DFT results

According to r²SCAN, Sn3Y3Ge in Cmcm (remark: doubtful: the cell and its end members may not have kept one structure) has an energy relative to the composition-weighted average of Y3Ge4 and Y3Sn4 in their Cmcm forms of 45.44 meV atom⁻¹.